At the r2SCAN ΔSCF level, a Ga atom (neighbours O at 1.83, 1.97, 1.99, 2.00, 2.08 and 2.26 Å; nearest metal Ga at 2.83 Å; 2.69 Å from the defect) at interstitial H (charge +1; as a hydroxyl; nearest metals Ga at 2.4 Å, Ga at 2.6 Å, Ga at 2.7 Å, In at 2.8 Å and In at 2.9 Å) in amorphous In-Ga oxide (In:Ga = 1:5) (remark: not checked against measurements; a learned potential made the glass; without the cell's charged background, about 0.2 eV higher per unit of positive charge) shows a XPS chemical shift ΔE_b of the Ga 2p level relative to its mean in the defect-free film of -0.08 eV.
At the HSE06 ΔSCF on r2SCAN geometries level, arsenic incorporated on the gallium sublattice in gallium phosphide (charge +2, atom: Ga with 4 P at 2.34 to 2.42 Å, 3.9 Å from the defect) (remark: such values missed their lab check, which had only other elements; metastable, as the same atoms form a lower defect; one k-point can split like atoms by about 0.3 eV) shows a Ga 2p core-level binding energy shift from the defect-free crystal of 0.66 eV.